First-principles data

Calculations on an extra Al atom in amorphous MgAl2O4 (charge +3, mean over cells) with HSE06 on r2SCAN geometries (remark: not checked against measurements; a learned potential made the glass; a lower path may be missing) yield a ΔE‡ for 10 Å migration from the lowest-energy site of 3.18 eV.

With r2SCAN+rVV10 on r2SCAN geometries, we obtain for an extra Sn atom in phosphosilicate glass with one P to eight Si (charge 0, mean over cells) (remark: not checked against measurements; the glass is a bond-switching model; a lower path may be missing; charge or spin leaves the guest in some cells) a ΔE‡ for 10 Å migration from the lowest-energy site of 3.25 eV.

Calculations on an additional manganese atom in the amorphous HfSiO4 matrix (total charge +2, sample mean over the set of cells) with PBEsol on r2SCAN geometries (remark: not checked against measurements; a learned potential made the glass) yield a ΔE‡ for 10 Å migration from the lowest-energy site of 1.55 eV.

Calculations on an additional rhodium atom in the amorphous CaMgSi2O6 matrix (total charge 0, sample mean over the set of cells) with DD-PBE0 on r2SCAN geometries (remark: not checked against measurements; a learned potential made the glass; a lower path may be missing) yield a ΔE‡ for 10 Å migration from the lowest-energy site of 1.86 eV.

Calculations on an extra Co atom in amorphous Sc2O3 (charge +2, mean over cells) with r2SCAN (remark: not checked against measurements; a learned potential made the glass) yield a ΔE‡ for 10 Å migration from the lowest-energy site of 1.82 eV.

With r2SCAN, we obtain for an extra Au atom in hydrogenated amorphous silicon carbonitride (SiCN:H) with 39% H (charge 0, mean over cells) (remark: not checked against measurements; the glass is a bond-switching model; a lower path may be missing; charge or spin leaves the guest in some cells) a ΔE‡ for 10 Å migration from the lowest-energy site of 1.44 eV.

Calculations on a single extra Mo atom in B- and P-containing silicate glass (BPSG) with 3 B and 2 P per 14 Si (total charge +1, sample mean over the set of cells) with DD-PBE0 on r2SCAN geometries (remark: not checked against measurements; the glass is a bond-switching model; an electronic state is unsure) yield a ΔE‡ for 10 Å migration from the lowest-energy site of 2.02 eV.

With PBEsol on r2SCAN geometries, we obtain for an additional iridium atom in the amorphous TiO2 matrix (total charge +3, sample mean over the set of cells) (remark: not checked against measurements; a learned potential made the glass) a ΔE‡ for 10 Å migration from the lowest-energy site of 3.03 eV.

With r2SCAN+rVV10 on r2SCAN geometries, we obtain for an extra Rh atom in amorphous Ta2O5 (charge +2, mean over cells) (remark: not checked against measurements; a learned potential made the glass) a ΔE‡ for 10 Å migration from the lowest-energy site of 1.76 eV.

Calculations on a single Cr atom inserted into an amorphous SiCN:H network with 39 at.% H (total charge 0, sample mean over the set of cells) with r2SCAN+rVV10 on r2SCAN geometries (remark: not checked against measurements; the glass is a bond-switching model; a lower path may be missing; a saddle is unconfirmed) yield a ΔE‡ for 10 Å migration from the lowest-energy site of 2.56 eV.

Calculations on an extra Ni atom in amorphous LaAlO3 (charge +2, mean over cells) with DD-PBE0 on r2SCAN geometries (remark: not checked against measurements; a learned potential made the glass; a lower path may be missing; an electronic state is unsure) yield a ΔE‡ for 10 Å migration from the lowest-energy site of 2.59 eV.

Calculations on an extra Ir atom in densified amorphous SiO2 (charge 0, mean over cells) with DD-PBE0 on r2SCAN geometries (remark: not checked against measurements; the glass is a bond-switching model) yield a ΔE‡ for 10 Å migration from the lowest-energy site of 2.09 eV.

With r2SCAN, we obtain for an extra Rh atom in amorphous GeS2 (charge +1, mean over cells) (remark: not checked against measurements; a learned potential made the glass; the guest binds to a flaw of the glass in some cells; the glass settles at the lowest site, which raises the barrier) a ΔE‡ for 10 Å migration from the lowest-energy site of 2.31 eV.

Calculations on an additional lithium atom in the amorphous TiSi2O6 matrix (total charge +1, sample mean over the set of cells) with r2SCAN (remark: not checked against measurements; a learned potential made the glass) yield a ΔE‡ for 10 Å migration from the lowest-energy site of 0.79 eV.

With DD-PBE0 on r2SCAN geometries, we obtain for an additional silver atom in the amorphous ZrSiO4 matrix (total charge +1, sample mean over the set of cells) (remark: not checked against measurements; a learned potential made the glass) a ΔE‡ for 10 Å migration from the lowest-energy site of 1.67 eV.

Calculations on an additional antimony atom in the amorphous La2O3 matrix (total charge +3, sample mean over the set of cells) with r2SCAN (remark: not checked against measurements; a learned potential made the glass; a saddle is unconfirmed; a lower path may be missing; the glass settles at the lowest site, which raises the barrier) yield a ΔE‡ for 10 Å migration from the lowest-energy site of 7.18 eV.

With HSE06 on r2SCAN geometries, we obtain for an additional gallium atom in the amorphous Y2O3 matrix (total charge +3, sample mean over the set of cells) (remark: not checked against measurements; a learned potential made the glass) a ΔE‡ for 10 Å migration from the lowest-energy site of 4.35 eV.